Calculations on hexagonal TaNbCN (P-6m2) with TPSS yield an average DOS within approximately ±0.2 eV of the Fermi level of 0.521 states/eV per atom.
With PBEsol, we obtain for orthorhombic GaVO₄ (Cmcm) a polycrystalline shear wave velocity of 3.612 km s⁻¹ and a θ_D from the mean sound velocity of 529.4 K.